## slab model of the antipolar orthorhombic Pbca Hf0.5Zr0.5O2 (211) surface (free-standing, 2 cation layers), Miller indices referred to a 10.0 × 5.2 × 5.1 Å cell, alternating Hf and Zr planes, clean surface
r²SCAN+rVV10 results
remark: not checked against measurements
ΔE_bulk of the parent phase relative to the m-phase (P21/c): 21.6 meV per cation

## a free-standing (001) film of 3 cation layers cut from tetragonal (P42/nmc) HfO2, indexed on a 3.6 × 3.6 × 5.2 Å cell, bare, held to its symmetry
r²SCAN on r²SCAN+rVV10 geometries results
remark: not checked against measurements
ΔE_bulk of the parent phase relative to the m-phase (P21/c): 147.5 meV per cation

## free-standing (100) slab of tetragonal (P42/nmc) ZrO2 with 8 cation layers, hkl in the 3.6 × 3.6 × 5.2 Å cell setting, 1 H2O/37 Å² adsorbed on each face
one-shot HSE06 on r²SCAN+rVV10 orbitals and geometries results
remark: not checked against measurements
ΔE_bulk of the parent phase relative to the m-phase (P21/c): 96.6 meV per cation